First-principles data

According to binary-encounter-Bethe (BEB) theory on Hartree-Fock orbitals with an ωB97M-V threshold, gaseous MgMe (name: methylmagnesium) (remark: not checked against measurements) has a peak value of the total electron ionisation cross-section Q_ion of 7.15 Å² and an electron energy at the peak of the ionisation cross section of 50 eV. According to binary-encounter-Bethe (BEB) theory on Hartree-Fock orbitals with an ωB97M-V threshold, gaseous InMe2(StBu) (name: (tert-butanethiolato)dimethylindium) (remark: not checked against measurements) has a peak value of the total electron ionisation cross-section Q_ion of 24.4 Å² and an electron energy at the peak of the ionisation cross section of 72 eV.